Simulation summary

v2-sregTM run on Sc₅ZrRh₆ [Cmmm, no. 65], (010) face, 20.2 Å film finished: electronic DOS in a window of about ±0.2 eV centered on the Fermi energy = 0.581 states/eV per atom
HSE06 run on YScIr [Pnma], (010) surface, 12.7 Å film finished: electronic DOS in a window of about ±0.2 eV centered on the Fermi energy = 0.611 states/eV per atom
vdW-DF3-opt1 run on La₂PdGe₂ [C2/m, no. 12], (010) face, 6.6 Å film finished: electronic DOS in a window of about ±0.2 eV centered on the Fermi energy = 0.807 states/eV per atom
r²SCAN run on Y₂N [R3̄m, no. 166] finished: electronic DOS in a window of about ±0.2 eV centered on the Fermi energy = 0.646 states/eV per atom, mean Fermi velocity ⟨vF⟩ = 3.484 10⁵ m/s
r²SCAN run on YNi₄As₂ [P4₂/mnm, no. 136], (001) face, 3.7 Å film finished: electronic DOS in a window of about ±0.2 eV centered on the Fermi energy = 0.802 states/eV per atom
r²SCAN run on Rh₄Ni₃Ge [I4/mmm, no. 139], (100) face, 3.8 Å film finished: electronic DOS in a window of about ±0.2 eV centered on the Fermi energy = 0.925 states/eV per atom, spin polarization around the Fermi energy = -68.25 %, highest spin magnetic moment among all atomic sites = 1.196 μ_B
HSE12s run on Fe₄Pt₃Pd₂ [C2/m, no. 12] finished: electronic DOS in a window of about ±0.2 eV centered on the Fermi energy = 0.334 states/eV per atom, spin polarization around the Fermi energy = -33.75 %, highest spin magnetic moment among all atomic sites = 3.683 μ_B
r²SCAN+SOC run on SrAu2Cu [R-3m], (10-10) surface, 3.8 Å film (remark: doubtful) finished: electronic DOS in a window of about ±0.2 eV centered on the Fermi energy = 0.573 states/eV per atom